DFT results

Formula	Symmetry	Case	Functional	Remark	Result
HfZrO4	Pc	C on O's site next to Si on Hf's site, polar orthorhombic phase, Hf and Zr in alternate (001) planes, charge +1, spin 1/2, on the O site with 2 Hf and 1 Zr at a mean 2.11 Å, about C1 symmetry, nucleus: Zr with 7 O at 2.02 to 2.87 Å and 1 C at 2.45 Å, 2.45 Å from the atom with the most spin	r²SCAN on HSE06 geometries	-	local spin population from Voronoi analysis -0.012 electrons
4H-SiC	-	Sc substitutional on Si neighboring a Mg substitutional on Si, 4H polytype, charge 0, spin 3/2, on the hexagonal site of Si and the quasi-cubic site of Si, about Cs symmetry, nucleus: Si with 4 C at 1.82 to 1.88 Å, 3.95 Å from the atom with the most spin, mean of 2 alike	HSE06	the ground state is unsure	local spin population from Voronoi analysis 0.005 electrons; s-projected spin magnetization within the atom's PAW sphere -0.003 electrons; net p-electron spin within the atom's projector augmented-wave sphere -0.003 electrons; d-projected spin magnetization within the atom's PAW sphere 0.009 electrons
monoclinic HfO2	P21/c	Ba on Hf's site next to Nb on Hf's site, charge -2, spin 1/2, about C1 symmetry, nucleus: Hf with 7 O at 2.05 to 2.25 Å, 3.49 Å from the atom with the most spin	HSE06	-	local spin population from Voronoi analysis 0.002 electrons; d-projected spin magnetization within the atom's PAW sphere 0.001 electrons
Si	-	lattice vacancy neighboring a substitutional Bi dopant, charge 0, spin 1/2, about Cs symmetry, nucleus: Si with 4 Si at 2.36 Å, 3.83 Å from the atom with the most spin, mean of 2 alike	PBEsol on HSE06 geometries	the ground state is unsure; may be spin-contaminated	local spin population from Voronoi analysis 0.026 electrons
α-Al2O3	R-3c	F on O's site next to Zr on Al's site, charge -1, spin 1/2, about C1 symmetry, nucleus: Zr with 5 O at 2.06 to 2.37 Å and 1 F at 2.11 Å, part of the defect and with the most spin	r²SCAN on HSE06 geometries	-	local spin population from Voronoi analysis 0.567 electrons
zinc-blende GaP	F-43m	O on P's site next to interstitial H, charge +1, spin 1/2, about Cs symmetry, nucleus: P with 4 Ga at 2.33 to 2.36 Å, 2.33 Å from the atom with the most spin, mean of 2 alike	r²SCAN on HSE06 geometries	this charge is never the stable one	local spin population from Voronoi analysis 0.051 electrons
zinc-blende GaAs	F-43m	interstitial Co, charge +1, spin 1, about Td symmetry, nucleus: Ga with 4 As at 2.45 to 2.47 Å, 4.71 Å from the atom with the most spin, mean of 12 alike	PBEsol on HSE06 geometries	-	local spin population from Voronoi analysis 0.008 electrons
sinoite (Si₂N₂O)	-	vanadium substitutional on Si, charge -2, spin 3/2, about C1 symmetry, nucleus: Si with 1 O at 1.64 Å and 3 N at 1.65 to 1.75 Å, 3.1 Å from the atom with the most spin	PBEsol on HSE06 geometries	-	local spin population from Voronoi analysis 0.013 electrons